| crystal | symmetry | case | functional | remark | result |
|---|---|---|---|---|---|
| C | Fd-3m | Be on C's site, charge -2, no free-carrier scattering, 1e20 defects/cm³ | HSE06 (partly with r2SCAN force constants) + T-matrix and Boltzmann transport | the same calculation in r2SCAN missed its lab check on dopants that give free carriers; from a small supercell, whose images affect the defect strongly | mean phonon-defect scattering rate at 4 THz (mass perturbation only) 0.0025 ns⁻¹; mean phonon-defect scattering rate at 6 THz (mass perturbation only) 0.013 ns⁻¹; mean phonon-defect scattering rate at 8 THz (mass perturbation only) 0.042 ns⁻¹; mean phonon-defect scattering rate at 12 THz (mass perturbation only) 0.24 ns⁻¹; mean phonon-defect scattering rate at 16 THz (mass perturbation only) 1.1 ns⁻¹; mean phonon-defect scattering rate at 24 THz (mass perturbation only) 5.4 ns⁻¹ |
| rutile tin dioxide | P4_2/mnm | Ta dopant on a Sn site, charge state +1, free-carrier scattering neglected, defect concentration 1 × 10²⁰ cm⁻³ | HSE06 (partly with r2SCAN force constants) + T-matrix and Boltzmann transport | the same calculation in r2SCAN missed its lab check on dopants that give free carriers | mean phonon-defect scattering rate at 1.5 THz (mass perturbation only) 0.28 ns⁻¹; mean phonon-defect scattering rate at 2 THz (mass perturbation only) 1.2 ns⁻¹; mean phonon-defect scattering rate at 3 THz (mass perturbation only) 17 ns⁻¹; mean phonon-defect scattering rate at 4 THz (mass perturbation only) 18 ns⁻¹; mean phonon-defect scattering rate at 6 THz (mass perturbation only) 14 ns⁻¹; mean phonon-defect scattering rate at 8 THz (mass perturbation only) 10 ns⁻¹ |